First-principles data

Formula  Symmetry  Case  Method  Remark  Result
amorphous In-Ga-Zn oxide (In:Ga:Zn = 4:2:3)  -  O atom (bonded to 2 In, 1 Ga and 1 Zn at 1.88 to 2.24 Å), defect-free, quenched sample 6  DFT (r2SCAN)  such values missed their lab check; a learned potential made the glass  ¹⁷O quadrupolar coupling constant C_Q 2.55 MHz; ηQ 0.79
a-Al2O3 (7.2 OH/nm²)  -  MoCl5 adsorbed on a full inhibitor layer of (dimethylamino)dimethyl(octyl)silane (bound by SiMe2(nOct)(NMe2) + H* → SiC10H23* + C2H7N; 2.7 per nm²), less one molecule per cell,, 1.11 nm² supercell, gas pressure 10 Pa  transition-state theory on rev-vdW-DF2//r2SCAN+rVV10  not checked against measurements; energies may be too low, as the slab itself rearranged; it binds more strongly between the inhibitors; one patch of a glass that a learned potential made; rates may be too high at low temperature; the slab has a lower form; with estimated vibrations  base-10 logarithm of the equilibrium fractional coverage of the intact adsorbate at 400 °C, without reactions -7.9
crystalline SiO2 in the α-cristobalite form, (101) face, with 4.9 F atoms/nm²  -  ligand transfer F* + Hacac → acac* + HF, which hands acac to a top Si atom (originally bonded to 3 O and 1 F), in-plane supercell area: 1.63 nm2  r2SCAN+rVV10  the product has a lower form  length of the newly formed O-Si bond in the product 1.62 angstrom
1T-SnS2 (monolayer, free-standing), defect: Sn adatom  -  -  r2SCAN+rVV10  depends on the cell's size; not checked against measurements  E_form of the neutral defect relative to bulk α-Sn 0.88 eV; zero-charge formation energy in Sn-rich growth conditions 0.88 eV; zero-charge formation energy in S-rich growth conditions 2.26 eV
O interstitial in an amorphous In-Ga mixed oxide (In:Ga = 3:1 by moles of metal)  -  averaged across sites, EF at the CBM, relative to half the O2 energy  HISS  a learned potential made the glass; not checked against measurements, and a related check on crystals missed  formation energy in charge state 0 0.81 eV; formation energy in charge state -2 -1.30 eV
aqueous reaction with reactants CH3C(O)OOH and GeH(OH)(GeH3)2 and products CH3COOH and Ge(OH)2(GeH3)2  -  undissociated species, c = 1 mol/L, pure H2O as implicit solvent only  ωB97M-V/SMD//B3LYP-D4  checked against only a few measurements  Gibbs free energy change for the reaction at 25 °C -379.5 kJ/mol; ΔrE (electronic) -387.5 kJ/mol
reaction Al(EtCp)(CH3)2* → Al(CH3)2* + (EtCp)* on Al/Ir-terminated IrAl(110)  -  -  rev-vdW-DF2  this method missed its lab check  transition-state energy relative to the adsorbed reactant 0.63 eV; Ea,app (from the gas-phase reactant) -2.54 eV
Mg/Si co-substituted wurtzite AlN with cation-site fractions of 8.33% Mg and 8.33% Si  -  unstressed single-domain crystal, disorder represented by a single Al40Mg4Si4N48 quasirandom cell  DFT-PBEsol  the same calculation in r2SCAN+rVV10 missed its lab check  piezoelectric charge coefficient (d33) 6.4 pm/V; piezoelectric charge coefficient (d31) -2.6 pm/V; piezoelectric charge coefficient (d15) -3.2 pm/V; substrate-clamped piezoelectric response d33,f along c 4.70 pm/V
Ni3Si  Pm-3m  Cl on Si's site  LAK + defect scattering theory  not checked against measurements  Δρ0/c in the dilute limit 31.3 μΩ cm per at.%
oxidative addition reaction Ni(CO)3 + SiH4 → NiH(SiH3)(CO)3 in the gas phase  -  -  CCSD(T)//ωB97X-D3(BJ)  the same calculation in ωB97M-V missed its lab check on transition metals' reaction enthalpies; a large T1 diagnostic; a species has a lower, rearranged form  ΔrH(298 K) 14.0 kJ/mol
oxidative attack of H2O2 on the Si–Ge bond of the Si(OH)3–GeH3 cluster model of SiGe in water  -  stepwise oxidative pathway, 1 M etchant, 3 added explicit waters  ωB97M-V/C-PCM//B3LYP-D4  this method missed its lab check; the change with temperature is unreliable; ωB97M-V's barriers for Ge and SiGe are far above those from measured etch rates  decadic logarithm of the Eyring–Polanyi rate per bond in s⁻¹ at 80 °C with etchant at 1 mol dm⁻³ -2.9
gas-phase dissociation GeMe2(OMe)⁺ → GeMe(OMe)⁺ + CH3  -  -  ωB97M-V//ωB97X-D3(BJ)  not checked against measurements  dissociation energy (T = 0 K) 3.43 eV
Si3N4 layer on the (001) surface of silicon  -  Si atom (bonded to 4 N at 1.71 to 1.81 Å; 2.4 Å from the defect's centre; 1.6 Å into the amorphous Si3N4 from the interface) at interstitial H (charge +1; 1.5 Å into the amorphous Si3N4 from the interface) in a stack  HSE06 ΔSCF  atoms' shifts narrowly missed their lab check; one small model of the interface; the frozen core made Si's shifts 12% too large in test molecules; includes this model's interface dipole  binding-energy shift of the Si 2p photoemission line from its mean position in the defect-free Si interior 3.56 eV
Si(001)-(2×1):H surface (termination intact outside the sites involved)  -  band of the scissor of SiH2 bonded to two Si (one mode per cell) at the reacting site before the step Cl* + H* → HCl(g) (with both atoms from the first of two neighbouring top atoms that aren't dimerised (SiH-Cl and SiH-H); each site atom also has an outer H), slab model with a cell area of 2.4 nm²  rev-vdW-DF2  not checked against measurements  absolute IR intensity A per cell (E-field perpendicular to the surface) 15 km/mol
C14 Al2Hf  -  r²SCAN geometry  LAK  -  ρ₀λ product along a (constant mean free path approximation) 40.5 ×10⁻¹⁶ Ω m²; (ρ₀λ)_c, constant mean free path 39.4 ×10⁻¹⁶ Ω m²; product of bulk resistivity and electron mean free path ρ0λ (constant λ, conductivity averaged over directions) 40.1 ×10⁻¹⁶ Ω m²
Mo  #229  freestanding 0.63-nm-thick (100)-oriented thin film, 4 atomic layers thick, [011] transport direction, T = 300 K  PBEsol + non-self-consistent spin-orbit coupling on rescaled r2SCAN geometries  not checked against measurements; functionals differ widely on its moments  ballistic conductance per unit width for a Fermi level shift of -0.2 eV 9.87 G₀/nm; ballistic conductance per unit width for a Fermi level shift of -0.1 eV 11.4 G₀/nm; ballistic conductance per unit width for a Fermi level shift of +0.1 eV 8.00 G₀/nm; ballistic conductance per unit width for a Fermi level shift of +0.2 eV 7.25 G₀/nm
aqueous etch step in which acetic acid breaks the Si-O bond of the SiO2 model cluster Si(OH)3-OSiH3  -  3 extra explicit H2O, [etchant] = 1 M, associative pathway  LC-ωPBE-D3(BJ)/SMD//B3LYP-D4  this method missed its lab check  reactant-complex free energy at 25 °C, referenced to the free reactants 17.3 kJ/mol; G_rel of the 1st TS (forming Si–O bond, 25 °C, zero at separated reactants) 80.1 kJ/mol; relative Gibbs energy of the intermediate adduct (25 °C, separated reactants taken as zero) 73.3 kJ/mol; ΔG of the product complex vs. separated reactants (25 °C) 51.4 kJ/mol
InGaZnO4 (amorphous, low density, 4.75 g/cm³)  -  O atom (bonded to 2 In and 1 Ga; 2.91 Å from the defect) at interstitial H (charge -1; as a hydroxyl; nearest metals Zn at 2.6 Å, In at 2.8 Å, In at 2.8 Å, Zn at 2.9 Å and Zn at 3.1 Å)  DFT (r2SCAN)  not checked against measurements; a learned potential made the glass; it may ionize in a larger cell; metals trap two of the electrons, and in HSE06 such forms are almost never as stable as charge +1; without the cell's charged background, about 0.2 eV higher per unit of positive charge; with the core hole its sign may differ  O 1s binding energy shift in the initial-state approximation, relative to the O mean in the pristine film 0.02 eV; O 1s binding energy shift without final-state effects, relative to the same atom in the absence of the defect -0.07 eV
CoSi2  Fm-3m  fluorite-type structure, in tension along [221], other stresses relaxed  DFT (r2SCAN)  -  spacing of the Si-Si neighbours stretched most by the load at 10% strain in tension 2.925 angstrom; spacing of the Si-Si neighbours stretched most by the load at 12.5% strain in tension 2.982 angstrom
coincidence interface of Cu(111) with Ti(0001)  -  CSL-type match of 4:3 surface cells, in-plane rotation 30°, Ti strain -0.6% and -0.6%  DFT-PBEsol  the same calculation in r2SCAN missed its lab check; an idealized interface; its electronic or magnetic state is unsure  Wad 3.64 J m-2
adsorbed TiCl4 on the hydroxylated (-111) surface of monoclinic HfO2, with 2.3 terminal and 2.3 bridging OH groups per nm²  -  molecularly adsorbed at 0.76 per nm²  r2SCAN+rVV10  a bond of the surface opens  net QTAIM charge of the adsorbate -0.35 e; shift in the local vacuum level above the surface upon adsorption 0.46 eV
monoclinic ZrO2  #14  Re replacing Zr (Re_Zr), total magnetization (μB): 2 for q = -1, 1 for q = -2, metastable minimum for q = -1  hybrid DFT (HSE06)  one charge is never the lowest (negative U); the spin is unsure  total mass-weighted distortion ΔQ (-1/-2) 3.30 amu^½ Å; largest atomic displacement between the -1 and -2 charge states 0.26 angstrom
GaN  -  P interstitial defect (P_i), in the lowest-energy configuration along its migration path  DFT (r2SCAN)  not checked against measurements  minimum principal component of the elastic dipole tensor, charge state +3, Fermi level at the valence band maximum (positive for expansion) 21.9 eV; middle principal elastic dipole moment at charge +3, Fermi level at VBM (sign convention: positive expands the crystal) 21.9 eV; largest principal elastic dipole component, q = +3, Fermi level referenced to and set at the VBM (positive sign for lattice dilation) 28.9 eV
gaseous As2  -  name: diarsenic  CCSD(T)//ωB97X-D3(BJ)  not checked against measurements  vertical electron affinity 0.61 eV; electron affinity E(optimized neutral) − E(optimized anion) 0.84 eV; E(neutral) − E(anion) at the anion's equilibrium geometry 0.80 eV
amorphous In-Ga oxide (In:Ga = 1:1)  -  H atom (of a hydroxyl; nearest O at 0.985 and 1.70 Å; its O has Ga at 1.91 Å (which has 5 O), Ga at 2.03 Å (5 O), In at 2.63 Å (7 O)) at interstitial H (charge -1; as a hydroxyl; nearest metals Ga at 2.5 Å, Ga at 2.5 Å, Ga at 2.5 Å, In at 2.5 Å and Ga at 3.1 Å)  DFT (r2SCAN)  such values missed their lab check, which had only other elements; a learned potential made the glass; metals trap two of the electrons, and in HSE06 such forms are almost never as stable as charge +1; includes a lasting rearrangement of the glass  ²H C_Q 0.226 MHz; ηQ 0.07
loss of one H atom from adsorbed SiHF2 to the surface, forming SiF2* and H*, on Si-terminated NiSi2(111)  -  -  harmonic transition-state theory on optB88-vdW//rev-vdW-DF2  the same calculation in rev-vdW-DF2 missed its lab check on barriers  log10 of the forward rate constant in s⁻¹ at 200 °C 2.6; log10 of the forward rate constant in s⁻¹ at 300 °C 4.3; log10 of the forward rate constant in s⁻¹ at 400 °C 5.5; log10 kb (s⁻¹ per site, unit coverages) at 300 °C 6.6
the gas-phase dissociative electron attachment e⁻ + MeCN → CN⁻ + CH3  -  parent molecule: acetonitrile  PBE0-D3(BJ)//ωB97X-D3(BJ)  not checked against measurements  thermodynamic threshold energy at 0 K 1.52 eV
HfF4 + Si2H6 → HfHF3 + SiH3SiH2F (gas-phase ligand exchange)  -  -  ωB97M-V//ωB97X-D3(BJ)  not checked against measurements; the saddle lies below the separated products  enthalpy of activation at 298 K (singlet pathway, from separated reactants) 85.1 kJ/mol
a shorted capacitor of polar (Pca21) Hf0.5Zr0.5O2 (111) between Ru(0001) electrodes  -  6 cation planes thick, ordered alloy, hcp Ru strained to fit the film, abrupt single-domain model, polarization counted from cubic fluorite, with Al in place of all the outermost cations and 1/2 O removed for each outermost cation at its top interface, polarized away from the top interface  PBEsol with a finer k-mesh on r2SCAN+rVV10 geometries  the same calculation in HSE06 missed its lab check  φBn at the interface where P points from the electrode into the film 1.67 eV; Schottky barrier for electrons ΦBn (P toward the contact) 1.70 eV; Schottky barrier for holes ΦBp (P away from the contact) 2.33 eV; depth of the valence-band maximum below the electrode Fermi level (P toward the interface) 2.30 eV
gaseous AgCl(CNMe)  -  name: chloro(methyl isocyanide)silver  ωB97M-V without VV10//ωB97X-D3(BJ)  not checked against measurements  electronic contribution to the mean static polarizability 11.4 Å³
amorphous In-Ga-Zn oxide (In:Ga:Zn = 1:1:2)  -  O atom (bonded to 1 Ga and 3 Zn; 3.19 Å from the defect) at interstitial H (charge -1; as a hydroxyl; nearest metals Zn at 2.4 Å, Zn at 2.5 Å, Zn at 2.6 Å, In at 2.8 Å and Zn at 3.1 Å)  LAK on r2SCAN geometries  such values missed their lab check; a learned potential made the glass; it may ionize in a larger cell; metals trap two of the electrons, and in HSE06 such forms are almost never as stable as charge +1  ¹⁷O quadrupolar coupling constant C_Q 3.81 MHz
CaAl4  #139  Al self-interstitial (Al_i)  RPBE + transition-state theory with r2SCAN vibrations  the same calculation in r2SCAN missed its lab check on diffusion in compounds  log10(D_defect,c / cm² s⁻¹) at 300 °C -6.8